Calculated properties

formula, symmetry, method, density of states within about 0.4 eV of the Fermi energy [states/eV per atom]
MgZr4Cu, P4/mmm, r²SCAN-L, 0.870